First-principles data

At the DFT-LDA level, VY2SbO8 [I-4m2, #119] (cell parameters taken from Y2VAsO8) shows a calculated E_g (direct) of 3.584 eV. According to PET-OMat-S (machine-learned potential), Pt4Mo [I4/m, #87] (ε_biax = +0.5% in the (001) plane) has an atomic volume of 15.5 Å³ per atom. At the r2SCAN meta-GGA level, MgGa2O4 [Cmcm] (on the lattice of MgAl2O4) shows a calculated band gap of 4.70 eV. At the r2SCAN meta-GGA level, GaAlBSbP2 [C2] shows a density of 4.105 g/cm3, an average nearest-neighbor distance of 2.258 Å, a lattice parameter a of 5.330 Å, a unit-cell edge length b of 16.57 Å, a length of lattice vector c of 5.336 Å and an interaxial angle β in the conventional cell of 90.50 °. At the MS-PBEl level, GaZn2SrGe [I4mm, #107] shows a N(E) within ~0.2 eV of E_F of 0.252 states/eV per atom. At the r2SCAN meta-GGA level, Al2MgZn2 [I4/mmm, #139] shows a phonon resistivity ρ_ph perpendicular to c at T = 300 K of 6.136 μΩ·cm, a phonon-limited resistivity along the c axis at 300 K of 23.19 μΩ·cm, a λ_e-ph of 0.398 and an electronic mean free path at T = 300 K of 15.95 nm. According to mBJ, tristrontium aluminate (Sr3Al2O6) [I4/mmm, #139] has a m_e* of 0.71 m0. According to r2SCAN+SOC, Bi6Ag3PtNi2 [R-3, #148] ((0001)-plane biaxial strain: +1%, cell clamped out of plane) has a calculated band gap of 0.00 eV. At the r2SCAN meta-GGA level, InCo2Ti [Fm-3m, #225] (remark: doubtful; without LO-TO splitting) shows an ω_max(Γ) of 232 cm-1. According to MACE-MPA-0 (machine-learned potential), AgCuZr6 [Pm-3, #200] (remark: without LO-TO splitting) has an ω_max(Γ) of 180 cm-1. At the SevenNet-l3i5 (machine-learned potential) level, Ni2LaPN [Cmcm, #63] shows an atomic volume of 13.8 Å³ per atom. According to HSEsol, Cr2PdNi3P3 [Amm2] has a calculated band gap of 0.00 eV. According to r2SCAN meta-GGA, La2NiZnSi2 [Pmm2] has an atomic volume of 21.6 Å³ per atom. According to DFT-LDA, alpha-elemental boron (at a pressure of 7.5 GPa) has a calculated band gap of 1.20 eV. In the lab, B (β-rhombohedral, R-3m) at ambient pressure shows a band gap of 1.56 eV. According to BEEF-vdW, PbMg2SiAs4 [I-4, #82] has a bulk elastic modulus of 47 GPa. At the DFT (PBEsol) level, PbAg4SiS6 [Cm, #8] shows a ΔE_f of -0.23 eV/atom. According to SevenNet-l3i5 (machine-learned potential), HfHgO3 [R-3c, #167] has a bulk elastic modulus of 174 GPa. According to GFN1-xTB (tight binding), wolfram (W) [Pm-3n, #223] (ε_biax = -0.75% in the (001) plane) has an E_strain of 4.388 meV per atom and a mean in-plane stress (negative in compression) of -5.581 GPa. According to PET-OMAD-S (machine-learned potential), Tl2ZnSe4 [I-4, #82] (remark: without LO-TO splitting) has an ω_max(Γ) of 210 cm-1. At the r2SCAN meta-GGA level, SnPbK2P2 [P3m1, #156] shows a m_e* of 0.14 m0. At the DFT (PBEsol) level, Ru2GeZn [P4/mmm, #123] shows an elastic stiffness coefficient c13 of 163.2 GPa, an elastic stiffness coefficient c33 of 300.4 GPa, an elastic stiffness coefficient c44 of 110.3 GPa, an intraband plasma frequency ω_p (isotropic average) of 6.859 eV, an intraband plasma energy for polarisation parallel to the basal plane of 6.970 eV and a Drude plasma energy ħω_p along the c axis of 6.630 eV. At the r2SCAN meta-GGA level, CdBe3Se2Te2 [R3m, #160] shows a m_e* of 0.22 m0. According to DFT (PBEsol), InSbS4 [I-4, #82] has a low-frequency dielectric constant of 11.0. According to r2SCAN+D3(BJ), Sn2TiS3Se3 [P3m1, #156] (remark: without LO-TO splitting) has an ω_max(Γ) of 345 cm-1.